Calculated properties

lone Cl adatom on otherwise adsorbate-free α-Al$_2$O$_3$(0001)
functional: rev-vdW-DF2
remark: the same calculation in r2SCAN+rVV10 missed its lab check on barriers
lowest hopping diffusion barrier: 1.118 eV

gaseous PbI4, name: lead tetraiodide
functional: B2GP-PLYP-D3(BJ)//ωB97X-D3(BJ)
remark: not checked against measurements; probably a little low, as the bonds to iodine come out too short
EA (vertical): 2.77 eV
anion VDE: 3.67 eV

gaseous Zn(NH2), name: amidozinc
functional: ωB97M-V//ωB97X-D3(BJ)
Zn 4s contribution to the orbital from which the electron is removed in vertical ionisation: 62 %
N 2p contribution to the orbital from which the electron is removed in vertical ionisation: 23 %
contribution from outside the free atoms' occupied shells to the orbital emptied by vertical ionisation: 12 %
RMS radius of the orbital vacated by vertical ionization: 1.8 angstrom

aqueous-phase [MoO$_2$(H$_2$PO$_4$)$_2$(OH)(H$_2$O)]−, octahedral, singlet, ligand bound by 2 phosphoryl O, protonated at phosphoryl O ×4; ligand, in any protonation state: phosphate
functional: ωB97M-V/SMD//B3LYP-D4 with 12 explicit outer waters
combined IAO charge of all outer-sphere H2O molecules: 0.13 e

a single Ir adatom on Ta(110) under 3% of biaxial compression
functional: PBEsol
remark: the same calculation in r2SCAN+rVV10 missed its lab check on metal adatoms
atomic adsorption energy with respect to the isolated atom (negative means binding): -8.892 eV

hcp Ru (P6$_3$/mmc, No. 194), lattice vacancy neighboring a zirconium substitutional, lowest-energy structure on the migration pathway
functional: RPBE
remark: a rival form or path lies close; the same calculation in PBEsol missed its lab check
Ω$_{rel}$: 2.7 Å3

a-SiO$_2$ slab with 4.1 surface OH per nm², reaction O-H* + HfCp2Cl2 → O-Hf(C5H5)2Cl* + HCl (HfCp2Cl2 = dichlorobis(cyclopentadienyl)hafnium) at a full inhibitor layer of acetic acid (bound by AcOH + OH* → C2H3O2* + H2O; 3.4 per nm²), less one molecule per cell,, 1.45 nm² supercell
functional: ωB97M-V//r²SCAN+rVV10
remark: not checked against measurements; an unconfirmed saddle; one patch of a glass that a learned potential made; the slab has a lower form
E$_{TS}$ relative to the separated reactants: 0.07 eV
E$_a$ from the adsorbed state: 1.14 eV
ΔE‡ shift of the TS level by the inhibitor (inhibited − uninhibited, best site on each): 0.50 eV

wurtzite ZnO, missing zinc atom neighboring a missing oxygen atom, charge +2, spin 1, about Cs symmetry, nucleus: Zn with 4 O at 1.90 to 2.00 Å, 4.69 Å from the atom with the most spin
functional: DD-PBE0 on HSE06 geometries
remark: the isotropic part lacks core polarization
isotropic hyperfine coupling constant of ⁶⁷Zn: -2.12 MHz
⁶⁷Zn anisotropic hyperfine constant b (A∥ = a + 2b): 0.23 MHz

wurtzite GaN with 16.7% La on the cation sublattice, (0001) epitaxial film, biaxial strain of 0%, alloy modelled by one Ga$_{40}$La$_8$N$_{48}$ SQS, spatially uniform P reversal passing through hexagonal BN-like layers
functional: LDA
remark: not checked against measurements
polarization switching barrier: 446.8 meV per formula unit
energy of the polarization-reversed state with respect to the starting state, for a fixed dopant arrangement: 10.0 meV per formula unit
c-axis spontaneous polarization, half the polarization change on switching: 122.2 μC/cm2

amorphous InGaZnO$_4$ (a-InGaZnO$_4$), In atom (with a share of the trapped electrons; neighbours O at 2.13, 2.16, 2.26, 2.34 and 2.47 Å; nearest metal In at 2.96 Å; 3.86 Å from the defect) at an O vacancy holding one H (charge -1; as H on metal; the missing O was bonded to 3 In; nearest metals In at 1.9 Å, In at 2.0 Å, In at 2.2 Å, Zn at 3.0 Å and In at 3.1 Å)
functional: r2SCAN
remark: such values missed their lab check, which had only other elements; a learned potential made the glass; it may ionize in a larger cell; metals trap two of the electrons, and in HSE06 such forms are almost never as stable as charge +1
¹¹⁵In C_Q: -229 MHz
quadrupolar asymmetry: 0.65

WC (P-6m2), (11-20) surface, WC-type structure, 16.0 Å slab, relaxed in the 1×1 cell, cut between atomic planes 1.46 Å apart, with W and C outermost on both sides, for the W atom 1.35 Å below the outermost atom
functional: r2SCAN
remark: r2SCAN probably overstates the clean faces' magnetism
z − z$_{bulk}$ (z along the outward surface normal): 0.00 angstrom
in-plane displacement from the bulk position: 0.00 angstrom
partial charge from Bader analysis: 1.54 e
shortest tungsten-carbon distance: 2.147 angstrom
atomic magnetic moment: 0.00 μ_B

Al(CH$_3$)Cl* → Al(CH$_3$)* + Cl* on Al/Sc-terminated Al$_3$Sc(111)
functional: rev-vdW-DF2
remark: this method puts whole depositions too far uphill
reaction energy E$_{rxn}$, non-interacting separate adsorbates: 0.03 eV

gas-phase reaction BF3 → BF2 + F
functional: r²SCAN-D4//PBE0-D3(BJ)
remark: not checked against measurements
reaction enthalpy Δ$_r$H at T = 298 K: 692.6 kJ mol⁻¹

amorphous In$_2$O$_3$ (a-In$_2$O$_3$), O atom (bonded to 4 In; 3.00 Å from the defect) at interstitial H (charge -1; as H on metal; nearest metals In at 1.8 Å, In at 1.9 Å, In at 2.8 Å, In at 2.9 Å and In at 3.5 Å)
functional: HSE06 on r²SCAN geometries
remark: such values missed their lab check; a learned potential made the glass; usually not the lowest form at this charge
oxygen-17 quadrupolar coupling C_Q: -2.88 MHz

bilayer-stepped 4H-SiC(000$\bar{1}$), otherwise H-saturated, reaction SiHCl3(g) → SiCl3* + H* (dissociative adsorption; SiCl3 goes to the C atom and H to the Si atom) at an atom of a step's edge and a top atom bonded to it (bare Si and bare C), 2.62 nm² surface cell
functional: transition-state theory on r²SCAN+rVV10
remark: this method missed its lab check on barriers
log10 of the number of barrier crossings per second per free site from the gas at 1 Torr, 1100 °C: 2.1
log10 of the number of barrier crossings per second per free site from the gas at 1 Torr, 1350 °C: 2.1
log10 of the number of barrier crossings per second per free site from the gas at 1 Torr, 1600 °C: 2.1
common logarithm of the rate constant in s⁻¹ for the adsorbed reactant to cross the barrier at 1100 °C: 11.3
common logarithm of the rate constant in s⁻¹ for the adsorbed reactant to cross the barrier at 1350 °C: 11.4
common logarithm of the rate constant in s⁻¹ for the adsorbed reactant to cross the barrier at 1600 °C: 11.5

magnesium- and hafnium-codoped wurtzite AlN, with 16.7% and 16.7% of cation sites occupied, respectively, film orientation (0001), +3% biaxial strain, Al$_{32}$Mg$_8$Hf$_8$N$_{48}$ simulation cell, one quasi-random structure
functional: r²SCAN+rVV10
remark: this method missed its lab check
in-plane optical dielectric constant (perpendicular to c): 4.83
ε$_∞$,∥: 5.11